## monoclinic HfO2 [P21/c], Si on Hf's site next to Y on Hf's site
PBE0 results
remark: the host may rearrange around Y_Hf(+1)
E_b (Si_Hf^{1+} + Y_Hf^{1+} → (Si_Hf-Y_Hf)^{2+}, energy cost of separating the pair): 0.56 eV

## ZnGa2GeN4 [I-42m, No. 121], antisite Ga on the Ge sublattice
DD-RSH-CAM results
remark: further charges may be stable
charge-state transition level (1+/0) referenced to the VBM: 0.35 eV
charge-state transition level (1+/0) under the CBM: 3.08 eV
charge-state transition level (0/1−) referenced to the VBM: 0.70 eV
charge-state transition level (0/1−) under the CBM: 2.74 eV

## Mg2CdSe3 [Cc, No. 9], Se self-interstitial
r²SCAN+rVV10 with HSE06 band edges results
0–0 transition energy for electron capture starting from charge state +1: 2.25 eV
E_rel (e⁻ capture at q = +1): 0.37 eV
mean energy of the phonons coupled to electron capture by a center of charge +1: 28 meV
lower bound on the Huang–Rhys factor S for electron capture in charge state +1: 13.3
classical electron capture barrier for charge state +1: 2.37 eV
luminescence band maximum for radiative capture of an electron by the defect with charge +1: 1.88 eV

## RbAgSe4 [P212121, No. 19], Ag vacancy
r²SCAN+rVV10 with HSE06 band edges results
remark: From another starting structure this defect rearranged the whole cell, so a lower form exists, its energies are upper limits, and its levels may be wrong
charge-state transition level (1+/0) referenced to the VBM: 0.23 eV
charge-state transition level (1+/0) under the CBM: 1.72 eV
charge-state transition level (0/1−) referenced to the VBM: 0.57 eV
charge-state transition level (0/1−) under the CBM: 1.37 eV

## orthorhombic CoSe2 [Pnnm], dilute N solute on Se's site
r2SCAN meta-GGA results
remark: with a chemical potential of -0.32 eV for the replaced atom
enthalpy of dissolution of the solute from its elemental form: 2.66 eV

## NiPdF6 [R-3, No. 148], F diffusion via vacancies, ion charge: -1, path: the easiest
HSE06 on a learned potential's paths results
E_mig: 1.08 eV

## (20-1)-oriented LiDyP4O12 surface [C2/c, No. 15], O termination above O and P, from the bulk band edges
r2SCAN meta-GGA results
remark: 4f levels left out
EA: 3.31 eV

## BeZnSn2As4 [I-4], C on As's site
HSE06 hybrid DFT results
charge-state transition level (0/1−) referenced to the VBM: 0.03 eV
charge-state transition level (0/1−) under the CBM: 1.12 eV